{"compound": "Ba₅Hg₃O", "space_group": "P4/mmm", "method": "r2SCAN+rVV10", "energy of formation [eV per atom]": -1.0}
{"compound": "Gd₂O₂(CO₃)", "space_group": "Cmcm", "method": "DFT (r2SCAN)", "volume [Å³ per atom]": 13}
{"compound": "Cs11LiPd6I12Cl24", "space_group": "P1", "method": "HSEsol", "volume [Å³ per atom]": 32}
{"compound": "TaIr₂", "space_group": "Pnma", "system": "(210) slab", "method": "DFT (LDA)", "work function [eV]": 5.3}
{"compound": "Ti₂MoCu", "space_group": "P4/mmm", "system": "neutral Mo vacancy, Mo-rich growth conditions", "method": "DFT (r2SCAN)", "defect formation energy [eV]": 2.3}
{"compound": "Ba₄(CN₂)₂N", "space_group": "C2/m", "method": "r2SCAN+rVV10", "exfoliation energy [meV/Å²]": 55.9, "exfoliation energy without the dispersion term [meV/Å²]": 49.1}
{"compound": "orthorhombic CaZrO₃", "method": "evGW0 from r2SCAN", "least direct gap by evGW0 [eV]": 6.58}
{"compound": "Zr₂AsSe", "space_group": "P6₃/mmc", "method": "DFT (r2SCAN)", "calculated band gap [eV]": 0.0}
{"compound": "MgSiP₂", "space_group": "P4̄m2", "method": "DFT (r2SCAN)", "net moment [μB per atom]": 0.0}
{"compound": "LiYGeSe₄", "space_group": "Pnma", "method": "hybrid DFT (HSE06)", "calculated least direct gap [eV]": 2.02, "calculated band gap with spin-orbit coupling [eV]": 1.88}
{"compound": "CaPdBi", "space_group": "Pnma", "method": "DFT (r2SCAN)", "shear modulus [GPa]": 27, "Young's modulus [GPa]": 70}
{"compound": "BiRe₂O₆", "space_group": "C2/c", "system": "(100) slab", "method": "DFT (r2SCAN)", "remark": "on (100), O next to Bi, H to O", "barrier to splitting adsorbed H2O in r2SCAN [eV]": 0.25, "transition-state energy for splitting H2O in r2SCAN [eV]": -0.53}
{"compound": "CsRbBa₂Zr₂Nb₂O₁₂", "space_group": "P4̄m2", "method": "DFT (r2SCAN)", "energy of formation [eV per atom]": -3.1}
{"compound": "TaSiAs", "space_group": "P4/nmm", "method": "DFT (r2SCAN)", "bulk modulus [GPa]": 159}
{"compound": "GdSn₂TaV₈O₂₈", "space_group": "P1̄", "method": "r2SCANh", "calculated band gap [eV]": 3.8}
{"compound": "TaNi", "space_group": "P4/nmm", "system": "compare: mixture", "method": "PBEsol against the same mixture relaxed again", "energy in PBEsol above the mixture of its competing phases [meV per atom]": 50}
{"compound": "Ag₄Zn₇Al₄GeTe₁₆", "space_group": "P4̄", "method": "G0W0 with spin-orbit coupling", "calculated band gap [eV]": 1.2}
{"compound": "Y3Pd15Bi2", "space_group": "P63/mmc", "system": "no spin", "method": "DFT (r2SCAN)", "density [g/cm³]": 11.01, "cohesive energy [eV/atom]": 4.55, "states at Fermi level [per eV per atom]": 0.259}
{"compound": "Cd₃Sb₂O₆", "space_group": "Pbam", "method": "DFT (r2SCAN)", "net moment [μB per atom]": 0.0}
{"compound": "MoTc2Si", "space_group": "P42/n", "method": "DFT (r2SCAN)", "bulk modulus [GPa]": 270}
{"compound": "NaRhSi₂O₆", "space_group": "C2/c", "system": "(111̄) slab", "method": "DFT (r2SCAN)", "surface energy [J/m²]": 1.4}
{"compound": "Y7CmSi8O28", "space_group": "P1", "method": "DFT (r2SCAN)", "energy of formation [eV per atom]": -3.5}
{"compound": "Ti₃BN", "space_group": "Pnma", "system": "(100) slab", "method": "DFT (r2SCAN)", "surface energy [J/m²]": 2.8}
{"compound": "Ir2NbGa", "space_group": "P4/nmm", "method": "DFT (r2SCAN)", "density [g/cm³]": 14.84, "energy above competing phases [meV/atom]": 269, "cohesive energy [eV/atom]": 6.25, "states at Fermi level [per eV per atom]": 0.60}
{"compound": "La₃CdP₃Te", "space_group": "R3m", "method": "evGW0 from r2SCAN", "least direct gap by evGW0 [eV]": 1.17}
{"compound": "Mg₄As₂O", "space_group": "I4/mmm", "method": "HSE06 with spin-orbit coupling", "share of Rashba's pattern in the conduction edge's spins in HSE06 [%]": 0.00, "valley splitting of the valence edge in HSE06 [meV]": 0.000, "excess of the least direct gap over the band gap with spin-orbit coupling in HSE06 [eV]": 0.35}
{"compound": "Ca₂₃ZnSb₈(BO₃)₈", "space_group": "P3", "method": "r2SCANh", "net moment [μB per atom]": 0.0}
{"compound": "Pt₇ZnGa₄", "space_group": "P4mm", "method": "DFT (r2SCAN)", "net moment [μB per atom]": 0.0}
{"compound": "Cd4B6O13", "space_group": "I-43m", "method": "hybrid DFT (HSE06)", "calculated band gap [eV]": 4.2}
{"compound": "Sr₄MgZnPt₆F₃₆", "space_group": "P1", "method": "r2SCAN0", "calculated band gap [eV]": 5.5}
{"compound": "V₃Tc₂Al", "space_group": "Cmmm", "method": "DFT (r2SCAN)", "remark": "the magnetic order is undecided", "net moment [μB per atom]": 0.3}
{"compound": "C₂N₂Se", "space_group": "Cmce", "method": "r2SCAN+rVV10", "remark": "no self-trapped carrier was found", "hole self-trapping energy [eV]": 0.00}